r2SCAN+rVV10 run on a free-standing (111) film of 5 cation layers cut from monoclinic (P21/c) Hf0.5Zr0.5O2, Hf and Zr in alternate planes, 1×2 cell, bare (remark: not checked against measurements; the k-mesh can miss a band edge) finished: ionisation energy (mean of both faces) = 7.12 eV, electron affinity (mean of both faces) = 2.87 eV, calculated band gap (counting any surface states) = 4.3 eV
r2SCAN+rVV10 run on freestanding HfO2 membrane with (100) faces and 8 cation layers, derived from the cubic Fm-3m polymorph, bare, held to its symmetry (remark: the same calculation in HSE06 missed its lab check; keeps its phase only while its symmetry is held; the k-mesh can miss a band edge) finished: ionisation energy (from the bulk band edge, mean of both faces) = 8.14 eV
r2SCAN+rVV10 run on a free-standing (110) film of 16 cation layers cut from polar orthorhombic (Pca21) ZrO2, polar axis c, bare (remark: not checked against measurements; the k-mesh can miss a band edge) finished: ionisation energy (mean of both faces) = 5.82 eV, electron affinity (mean of both faces) = 1.85 eV, calculated band gap (counting any surface states) = 4.0 eV